r2SCAN+rVV10//rev-vdW-DF2 run on the reaction Rh(Me-amd)(CO)2* → Rh(CH3NC(CH3)NCH2)(CO)2* + H* on Rh(111) precovered with 10.2 H per nm², 1.57 nm² cell, Me-amd: N,N'-dimethylacetamidinate (remark: the same calculation in rev-vdW-DF2 missed its lab check on clean surfaces' barriers; a ligand is bound by another atom than usual; the slab's lower magnetic state isn't used) finished: ETS − EIS, with the adsorbed reactant as initial state = 0.89 eV
optB88-vdW//rev-vdW-DF2 run on decomposition of adsorbed CH3NCH to adsorbed CH3N and adsorbed CH on Co/Si-terminated CoSi2(110) (remark: the same calculation in rev-vdW-DF2 missed its lab check) finished: ETS − EIS, with the adsorbed reactant as initial state = 1.04 eV
optB88-vdW//rev-vdW-DF2 run on Al(CH3)3* → Al(CH3)2* + CH3* on (CH3)3CN-precovered Mo(321) (3.0 (CH3)3CN/nm²), surface cell area 1.67 nm² (remark: the same calculation in rev-vdW-DF2 missed its lab check on clean surfaces' barriers; it may split as it lands; the layer has a lower arrangement that the search missed; the layer rearranges into a higher form than its reference, and a lower one may exist; the search may have missed a lower arrangement of the layer) finished: ETS − EIS, with the adsorbed reactant as initial state = 0.29 eV
rev-vdW-DF2 run on elementary step CH3CCH* → CH2CCH* + H* at the Al/Ru-terminated (110) surface of RuAl (remark: this method missed its lab check) finished: ETS − EIS, with the adsorbed reactant as initial state = 0.88 eV, transition-state energy relative to the gas-phase reactant = -2.17 eV
rev-vdW-DF2 run on CH3CH(CH3)OH* → CH3CH(CH2)OH* + H* on Ru(0001) with 1.3 1,5-cyclooctadiene molecules per nm² preadsorbed, 1.59 nm² cell, cod: 1,5-cyclooctadiene (remark: this method missed its lab check on clean surfaces' barriers) finished: ETS − EIS, with the adsorbed reactant as initial state = 0.76 eV
r2SCAN+rVV10//rev-vdW-DF2 run on *CH3CH(CH3)OH → *CH3C(CH3)OH + *H on CH2CHCH2*-precovered Ir(111), 2.9 CH2CHCH2* nm⁻², surface cell area 1.03 nm² (remark: the same calculation in rev-vdW-DF2 missed its lab check on clean surfaces' barriers; the layer rearranges into a higher form than its reference, and a lower one may exist) finished: ETS − EIS, with the adsorbed reactant as initial state = 1.04 eV, transition-state energy relative to the gas-phase reactant = 0.32 eV, transition-state destabilization relative to the clean surface, both energies referenced to the gas (positive = less stable) = 0.55 eV
RPBE//rev-vdW-DF2 run on surface reaction Ni(CH3C(O)CHC(CH2)O)(ads) → Ni(ads) + CH3C(O)CHC(CH2)O(ads) on Ni2Al3(10-11) (Al termination) (remark: the saddle is mainly another motion than the bond's breaking) finished: ETS − EIS, with the adsorbed reactant as initial state = 0.57 eV
optB88-vdW//rev-vdW-DF2 run on reaction AlH2(Me-amd)* → AlH(Me-amd)* + H* on Al-terminated NiAl(100), Me-amd: N,N'-dimethylacetamidinate (remark: the same calculation in rev-vdW-DF2 missed its lab check) finished: ETS − EIS, with the adsorbed reactant as initial state = 0.61 eV, transition-state energy relative to the gas-phase reactant = -3.16 eV
rev-vdW-DF2 run on reaction cyclo[C(CH3)(SiI2)CHCHCHCH]* → cyclo[C(CH3)(SiI)CHCHCHCH]* + I* on Si-terminated HfSi(210) (axes b < c < a) (remark: this method missed its lab check) finished: ETS − EIS, with the adsorbed reactant as initial state = 0.10 eV
rev-vdW-DF2 run on the reaction CH2CH* → C2H2* + H* on Al/Cu-terminated η2-CuAl(001) (axes b < c < a) (remark: this method missed its lab check) finished: ETS − EIS, with the adsorbed reactant as initial state = 1.02 eV
r2SCAN+rVV10//rev-vdW-DF2 run on reaction Zr(CH3O)(MeCp)(CH3)* → Zr(CH3O)(CH3)* + (MeCp)* on Al-terminated D023-ZrAl3(110) (remark: the same calculation in rev-vdW-DF2 missed its lab check; the barrier may be too low, as DFT didn't follow the whole path; a much lower path may exist) finished: ETS − EIS, with the adsorbed reactant as initial state = 1.57 eV
optB88-vdW//rev-vdW-DF2 run on the reaction SiICH3* → SiCH3* + I* on Si-terminated ZrSi2(021) (axes c < a < b) (remark: the same calculation in rev-vdW-DF2 missed its lab check) finished: ETS − EIS, with the adsorbed reactant as initial state = 0.13 eV